Compound	Symmetry	Theory	Remark	Energy relative to the P63mc structure [meV/atom]
cubic platinum disulfide	Pa$\bar{3}$, No. 205	DFT (PBE)	doubtful: it includes the strain energy of another functional's geometry	258.5